monoclinic H4MgO2Cl2 [C2/m], in the unit cell of H4FeO2Cl2 by DFT (PBEsol) => computed lowest direct band-gap energy E_dir 5.191 eV